At the GGA-PBEsol level, a neutral Sn vacancy (site 1 of 2) in Nb12PtSn3 in Pmmm (32-atom cell) shows an average DOS within approximately ±0.4 eV of the Fermi level of 1.126 states/eV per atom.
At the r2SCAN+SOC level, a W atom occupying a Zr lattice site (12-fold site) in monoclinic Zr3Cu4Si4 in C2/m, #12 (1 out of 9) shows an average DOS within approximately ±0.4 eV of the Fermi level of 0.400 states/eV per atom.
According to r²SCAN, monoclinic KSmPdO3 in C2/m, #12 has a max. atomic spin moment m_s of 4.878 μ_B.
According to Stillinger-Weber (force field), orthorhombic Cd4ZnSe2Te3 in Imm2, #44 has a mean atomic volume of 30.2 A^3/atom.